In6Al4As8SbP (space group P1) was studied in LDA (remark: doubtful: it includes the strain energy of another functional's geometry), where its alloy formation enthalpy from the Cm parent compounds In<sub>3</sub>Al<sub>2</sub>As<sub>4</sub>Sb and In<sub>3</sub>Al<sub>2</sub>As<sub>4</sub>P equals 1.417 meV/atom.